| crystal | system | theory | remark | result |
|---|---|---|---|---|
| H2* dissociation to 2 H* on Mo(110) pre-covered with 8.0 O atoms/nm² | 1.12 nm² cell | rev-vdW-DF2 | not checked against measurements | ΔE_rxn (species adsorbed separately) -0.83 eV |
| a-AlN | reaction Al-N + NH3 → Al-NH2 + H-N of one molecule with one Al-N bond, at one 1.86 Å bond picked for a low product, with the attacked Al bonded to 4 N, and the leaving N to 4 Al at angles of 94°, 101° and 139° to the bond | r2SCAN on r2SCAN+rVV10 geometries | the same calculation in r2SCAN+rVV10 missed its lab check on reaction energies; a learned potential made the glass; other bonds change too; the search is unsure in glasses with a metal; the attacked bond doesn't fully break; includes a lasting rearrangement of the glass | E(product) − E(empty glass) − E(free molecule) -0.52 eV |
| clean (111) facet of Cu | reaction [C4H9S]* + AlMe2(OiPr) → Me* + [C4H9S]AlMe(OiPr) (AlMe2(OiPr) = isopropoxodimethylaluminium) at a full inhibitor layer of butanethiol (bound by BuSH → C4H9S* + ½ H2; 6.1 per nm²), less one molecule per cell,, 1.48 nm² cell | optB88-vdW//r2SCAN+rVV10 | not checked against measurements; the separated products may be too high | ΔEr for non-interacting reactants going to non-interacting products 1.02 eV |
| Ta(NH)Br5* isomerization to Ta(HBr)NBr4* on ε-TaN(10-11) (N termination) | - | RPBE//rev-vdW-DF2 | this method puts whole depositions too far uphill | ΔE_rxn (species adsorbed separately) 0.68 eV |
| amorphous Si2N2O | reaction Si-N + NH3 → Si-NH2 + H-N of one molecule with one Si-N bond, lowest found in a search over such bonds | r2SCAN+rVV10 | this method missed its lab check on reaction energies; a learned potential made the glass | E(product) − E(empty glass) − E(free molecule) -1.15 eV |
| MoO(NH)Cl4_ads → MoOCl4_ads + NH_ads on Mo2N(001) (β phase, Mo/N surface termination) | - | rev-vdW-DF2 | this method puts whole depositions too far uphill | ΔE_rxn (species adsorbed separately) -2.27 eV |
| the reaction SiFCH3* → CH3* + SiF* on Si-terminated tetragonal MoSi2(112) | - | RPBE//rev-vdW-DF2 | not checked against measurements; the surface itself rearranges | ΔE_rxn (species adsorbed separately) -0.16 eV |
| (110) surface of NiAl with 1.1 terrace Cl per nm² | etch step *Al + *Cl → AlCl(g) (the Al is an adatom, and takes Cl from the terrace), 0.92 nm² cell | r2SCAN+rVV10 | not checked against measurements | E_rxn to the isolated products 1.64 eV; reaction energy excluding product desorption -1.23 eV; energy to desorb the gaseous product 2.86 eV |
| elementary reaction Ir(acac)3(ads) → Ir(acac)2(ads) + acac(ads) on the Ir(211) surface | acac: acetylacetonate | r2SCAN+rVV10//rev-vdW-DF2 | this method puts whole depositions too far uphill | ΔE_rxn (species adsorbed separately) -3.73 eV |
| breakup of surface-bound TiNF into surface-bound TiF and N fragments on (100)-oriented, N/Ti-terminated TiN | - | r2SCAN+rVV10//rev-vdW-DF2 | this method puts whole depositions too far uphill | ΔE_rxn (species adsorbed separately) 3.15 eV |
| Al(C2H5)3(a) → Al(C2H5)2(a) + C2H5(a), θ-CuAl2(001), Al termination | - | r2SCAN+rVV10//rev-vdW-DF2 | this method puts whole depositions too far uphill | ΔE_rxn (species adsorbed separately) -0.18 eV |
| clean (0001) facet of Ru | reaction Ru(tmm)(CO)3 → C7H5O3Ru* + H* (by C-H scission; Ru(tmm)(CO)3 = tricarbonyl(trimethylenemethane)ruthenium) at a full inhibitor layer of methanesulfonic acid (bound by MeSO3H → CH3SO3* + ½ H2; 5.7 per nm²), 1.57 nm² cell | r2SCAN+rVV10 | not checked against measurements; includes a rearrangement of the surface; the inhibitors move aside, over an unknown barrier | E(adsorbed products) − E(separated reactants) 2.22 eV |
| the reaction CH3OH* → CH3* + OH* on Si-terminated tetragonal WSi2(112) | - | RPBE//rev-vdW-DF2 | not checked against measurements | ΔE_rxn (species adsorbed separately) -2.39 eV |
| amidine formation on Rh(111) via Me-amd(ad) + N2H4(ad) → HMe-amd(ad) + NH2NH(ad) | HMe-amd: N,N'-dimethylacetamidine, Me-amd: N,N'-dimethylacetamidinate | r2SCAN+rVV10//rev-vdW-DF2 | not checked against measurements; the slab's lower magnetic state isn't used | ΔE_rxn (species adsorbed separately) -0.43 eV |
| hydrogenated amorphous silicon carbonitride (SiCN:H) with 39% H (modelled as Si36N22C28H54) | reaction Si-C + H2S → Si-SH + H-C of one molecule with one Si-C bond, at one 1.84 Å bond picked as typical, with the attacked Si bonded to 2 N and 2 C, and the leaving C to 2 H and 2 Si at angles of 106°, 113° and 114° to the bond | r2SCAN+rVV10 | this method missed its lab check on reaction energies; the glass is a bond-switching model | E(product) − E(empty glass) − E(free molecule) 0.72 eV |
| the reaction Al(C2H5)3* → Al(C2H5)2* + C2H5* on Al/Rh-terminated RhAl(110) | - | RPBE//rev-vdW-DF2 | this method puts whole depositions too far uphill | ΔE_rxn (species adsorbed separately) -0.29 eV |
| SiOCH, modeled as methylated amorphous SiO2 with 2.8 Si-CH3 and 1.4 OH per nm² | reaction O-H* + Ru(C6H6)(chd) → O-Ru(C6H6)(chd·H)* (Ru(C6H6)(chd) = (benzene)(1,3-cyclohexadiene)ruthenium) at a full inhibitor layer of acetic acid (bound by AcOH + OH* → C2H3O2* + H2O; 0.7 per nm²), 1.45 nm² cell | HSE06-D3(BJ)//r2SCAN+rVV10 | not checked against measurements; one patch of a glass that a learned potential made; the slab may have a lower form | E(adsorbed products) − E(separated reactants) 0.75 eV |
| amorphous TiO2 with 4.1 OH per 100 Å² of surface | reaction O-H* + Ti(NMe2)4 → O-Ti(NMe2)3* + HNMe2 (Ti(NMe2)4 = tetrakis(dimethylamido)titanium) at a full inhibitor layer of acetic acid (bound by AcOH + OH* → C2H3O2* + H2O; 4.1 per nm²), less one molecule per cell,, 1.46 nm² cell | optB88-vdW//r2SCAN+rVV10 | not checked against measurements; one patch of a glass that a learned potential made | E(adsorbed products) − E(separated reactants) -2.43 eV; ΔEr for non-interacting reactants going to non-interacting products -1.83 eV |
| the reaction Al(CH3)Cl* → Al(CH3)* + Cl* on Al-terminated γ-TiAl(110) | - | RPBE//rev-vdW-DF2 | this method puts whole depositions too far uphill | ΔE_rxn (species adsorbed separately) 0.12 eV |
| dissociation of adsorbed NiO(Me-amd) into adsorbed NiO and adsorbed Me-amd on Ni(111) | Me-amd: N,N'-dimethylacetamidinate | RPBE//rev-vdW-DF2 | this method puts whole depositions too far uphill | ΔE_rxn (species adsorbed separately) 0.33 eV |
| amorphous HfO2 with 6.7 OH per 100 Å² of surface | reaction O-H* + HfI4 → O-HfI3* + HI at a full inhibitor layer of acetylacetone (enol) (bound by Hacac + OH* → C5H7O2* + H2O; 3.3 per nm²), 1.19 nm² cell | optB88-vdW//r2SCAN+rVV10 | not checked against measurements; a surface atom is drawn up, over an unknown barrier; one patch of a glass that a learned potential made | E(adsorbed products) − E(separated reactants) -0.27 eV; ΔEr for non-interacting reactants going to non-interacting products 0.17 eV |
| Al(CH3)2ClF* → Al(CH3)ClF* + CH3* on Al-terminated Al3Ti(110) | - | r2SCAN+rVV10//rev-vdW-DF2 | this method puts whole depositions too far uphill | ΔE_rxn (species adsorbed separately) -0.12 eV |
| reaction Ru(acac)(CO)2* → Ru(acac)(CO)* + CO* on Ru/Si-terminated CsCl-type RuSi(110) | acac: acetylacetonate | optB88-vdW//rev-vdW-DF2 | this method puts whole depositions too far uphill | ΔE_rxn (species adsorbed separately) -0.09 eV |
| the reaction CH3CH(CH3)OH* → CH3C(CH3)OH* + H* on W(110) | - | rev-vdW-DF2 | not checked against measurements | ΔE_rxn (species adsorbed separately) -0.31 eV |